At the r2SCAN+rVV10 level, the etch step (*P)2(*PBr)InBr → the surface without it + InBr(g) (InBr leaving; once the site has reacted with 1 Br2) on clean InP(110) (1.47 nm² surface cell) shows a zero-point correction to the activation barrier of -0.05 eV and a ZPE correction to the reaction energy toward the non-interacting products of -0.05 eV.

At the r2SCAN+rVV10 level, the reaction N-H* + Si2Cl6 → N-Si(SiCl3)Cl2* + HCl (first ligand exchange; SiCl3 = trichlorosilyl) on TiN(111) capped by a complete NH layer occupying the next N layer's sites (0.93 nm² surface cell) shows a ZPE shift of the forward reaction barrier, from the adsorbed state of -0.06 eV, a ZPE correction to the transition state energy, referenced to the separated reactants of -0.05 eV, a change in zero-point energy on adsorption, before reaction of 0.01 eV and a zero-point vibrational energy (ZPVE) correction to the reaction energy between separated reactants and separated products of -0.09 eV.

According to r2SCAN+rVV10, the ligand transfer F* + GeCl4 → Cl* + GeFCl3, which hands Cl to a top La atom (originally bonded to 9 F) on LaF3 (0001) (1.33 nm² surface cell) (remark: other bonds change too; the saddle may be that of another motion) has a difference in zero-point energy between the transition state and the adsorbed state (TS minus adsorbed) of 0.00 eV and a ZPE correction to the transition-state energy (vs. separated reactants) of 0.02 eV.

According to r2SCAN+rVV10, the etch step CH3F(g) → CH3 (on 1 O) + F (on 1 Hf), with the surface's O-Hf formed, and Hf-O parted (CH3F breaking its C-F bond) on amorphous HfO2 with an unpassivated surface (1.19 nm² surface cell) (remark: one patch of a glass that a learned potential made) has a difference in zero-point energy between the transition state and the adsorbed state (TS minus adsorbed) of -0.06 eV, a ZPE correction to the transition-state energy (vs. separated reactants) of 0.00 eV, a ZPVE correction to the adsorption energy before reaction of 0.06 eV and a ZPE correction to the reaction energy (separated reactants → product) of 0.05 eV.